Calculated properties

According to PET-OMat-S+D3(BJ) (machine-learned potential), AlGaSnI6 (R3, rhombohedral) (remark: without LO-TO splitting) has a highest optical phonon frequency at Γ of 365 cm-1.
At the GGA-PBEsol level, Mg3Ga2O6 (R3m, rhombohedral) (-1.6% (0001) biaxial strain) (remark: without LO-TO splitting) shows a highest optical phonon frequency at Γ of 689 cm-1.
At the MEAM (force field) level, Si5C (P-6m2) (remark: without LO-TO splitting) shows a highest optical phonon frequency at Γ of 828 cm-1.
According to GGA-PBEsol, FrRuF6 (R-3m, rhombohedral) (remark: without LO-TO splitting) has a highest optical phonon frequency at Γ of 637 cm-1.